Simulation summary

Hf$_{6}$CoNi$_{3}$Si$_{6}$ [Cm, #8] by DFT-LDA (remark: doubtful: it includes the strain energy of another functional's geometry) => mixing energy relative to Hf$_{3}$Co$_{2}$Si$_{3}$ and Hf$_{3}$Ni$_{2}$Si$_{3}$ in the Cmcm structure 1.806 meV atom⁻¹